1. CaYSi₂ (Amm2): r²SCAN+rVV10 net magnetization 0.00 Bohr magnetons per atom
2. FeCo₄ (I4/m): r2SCAN net magnetization 2.01 Bohr magnetons per atom [expt.: Fe0.2Co0.8 (alloy): saturation moment per atom 1.95 μB]